DFT results

- C$_2$HfNb [Fd$\bar{3}$m]: BLYP average DOS within approximately ±0.4 eV of the Fermi level 0.310 states/eV per atom
- Cd7Pb [P4/mmm]: r2SCAN V/N 23 Å^3/atom
- Ni$_2$Pd [P6$_3$/mmc]: LDA calculated band-gap energy 0.0 eV
- CuGaLa$_2$Ni$_8$ [P$\bar{6}$m2]: MACE-MPA-0 (machine-learned potential) V/N 15 Å^3/atom
- NbO$_8$SnZr$_2$ [Amm2]: PBEsol formation enthalpy -2.8 eV per atom
- Ag$_3$Eu [Fm$\bar{3}$m]: LDA (remark: doubtful) average DOS within approximately ±0.2 eV of the Fermi level 0.944 states/eV per atom, DOS spin polarization near E$_F$ 63.28 %
- CaO$_2$Zn [R$\bar{3}$m], ordered, space group R$\bar{3}$m, 25% unlike pairs: HSE03 calculated band-gap energy 3.7 eV
- AlB3N4 [Imm2], at 3 GPa: r2SCAN+D3(BJ) V/N 9 Å^3/atom
- Ag$_5$CoSn$_2$ [Pmm2]: vdW-DF V/N 20 Å^3/atom
- Al2PSb [R3m], +1% biaxial strain in the (0001) plane: LDA (remark: without LO-TO splitting) highest optical phonon frequency at Γ 417 1/cm
- NaCuO [I4/mmm]: PBEsol+U effective mass of electrons 0.62 m_e
- HgMg$_6$S$_7$ [R$\bar{3}$m]: MACE-MPA-0 (machine-learned potential) minimum optical phonon frequency ω$_{min}$ at the Γ point (imaginary modes negative) -44.19 1/cm